According to PBEsol, orthorhombic ordered Cs₀.₂Rb₀.₈I (Immm, no. 71) has a reciprocal of the direction-averaged inverse hole effective mass of 1.080 m0, a Voigt–Reuss–Hill shear modulus of 5.07 GPa, a VRH Young's modulus of 13.14 GPa, a Poisson's ratio (Voigt–Reuss–Hill average) of 0.297, a polycrystalline P-wave velocity of 2.181 km/s and a speed of sound (shear waves, polycrystal) of 1.173 km/s.
At the mTASK level, rhombohedral HfNb₃S₆ (R3̄, no. 148) shows a reciprocal of the direction-averaged inverse hole effective mass of 6.329 m0.